formula  system  method  remark  result
amorphous-phase InGaZnO4  O atom (bonded to 4 In; 2.92 Å from the defect) at an O vacancy holding two H (charge 0; as two H on metals; the missing O was bonded to 3 In and 1 Zn; nearest metals In at 2.1 Å, In at 2.3 Å, Zn at 2.3 Å, In at 2.4 Å and Zn at 2.9 Å)  LAK on r2SCAN geometries  such values missed their lab check; a learned potential made the glass; includes a lasting rearrangement of the glass  ¹⁷O NMR quadrupolar coupling parameter C_Q 2.26 MHz
α-cristobalite SiO2(101) with 4.9 NH2 per nm²  reaction N-H* + HfCl4 → N-HfCl3* + HCl (first ligand exchange), 1.63 nm² cell  r2SCAN+rVV10  the surface is metastable, as it has a lower form  bond distance of the new Hf-N bond in the product state 2.06 Å